When a surface O atom (bonded to 3 Hf, and to Zr of the adsorbate; 1.2 Å below the adsorbate-free surface's top heavy atom) beside the adsorbed product of the step O-Zr(NMe2)3* + H2O → O-Zr(NMe2)2(OH)* + HNMe2 (earlier: Zr(NMe2)4 binds at O-H and loses NMe2 as HNMe2) on hydroxylated monoclinic HfO2(-111), with 2.3 terminal OH and 2.3 bridging OH per nm² (coverage 0.76 per nm²) is calculated with PBEsol ΔSCF on r2SCAN+rVV10 geometries (remark: its lab check passed, but had no case like this; the product may have lower forms), the E<sub>B</sub>(O 1s) (adsorbate-free surface E<sub>vac</sub> = 0, calibrated to one experimental line) is 535.34 eV and the O 1s binding energy shift relative to the substrate peak is -0.01 eV.
We ran HSE06 ΔSCF on r2SCAN+rVV10 geometries on a surface O atom (bonded to Si, and to Ni of the adsorbate; 0.2 Å below the adsorbate-free surface's top heavy atom) beside the adsorbed product of the step O-H* + Ni(acac)2 → O-Ni(acac)* + Hacac on SiO<sub>2</sub>(101) (α-cristobalite, single SiOH: 4.9 nm⁻²) (coverage 0.61 per nm²) (remark: its lab check passed, but had no case like this; the product may have lower forms) and found that its E<sub>B</sub>(O 1s) (adsorbate-free surface E<sub>vac</sub> = 0, calibrated to one experimental line) is 535.95 eV and its O 1s binding energy shift relative to the substrate peak is -2.00 eV.
When a surface O atom (bonded to H and 2 Zn; accepting an H bond from O; 0.2 Å above the adsorbate-free surface's top heavy atom; one of 2 alike) beside reacted AlCl3 (split into AlCl2 (on O and Zn) and Cl (on Zn)) on ZnO(0001) (wurtzite, hydroxylated, 5.6 bridging OH/nm²) (coverage 0.92 per nm²) is calculated with HSE06 ΔSCF on r2SCAN+rVV10 geometries (remark: its lab check passed, but had no case like this; the slab has an unscreened polarization field; the slab's own field lowers the top's lines by roughly 0.2 eV against the substrate's; other products may be lower), the E<sub>B</sub>(O 1s) (adsorbate-free surface E<sub>vac</sub> = 0, calibrated to one experimental line) is 534.27 eV and the O 1s binding energy shift relative to the substrate peak is 1.15 eV.
When an O atom (in C4H10AlO3; bonded to O and C; accepting an H bond from O) of the adsorbed product of the step O-AlEt2* + O3 → O-AlEt(CH2CH2-OOOH)* (earlier: AlEt3 monomer binds at O-H and loses Et as C2H6) on hydroxylated α-Al2O3(0001), with 15.3 bridging OH per nm² (coverage 0.73 per nm²) is calculated with r2SCAN ΔSCF on r2SCAN+rVV10 geometries (remark: its lab check passed, but had no case like this; the product may have lower forms; less sure, as electrons probably drifted into a level that the hole pulls down), the E<sub>B</sub>(O 1s) (adsorbate-free surface E<sub>vac</sub> = 0, calibrated to one experimental line) is 537.97 eV, the O 1s binding energy shift relative to the substrate peak is 3.73 eV and the final-state term of ΔE<sub>B</sub>(O 1s) relative to the substrate peak is 0.06 eV.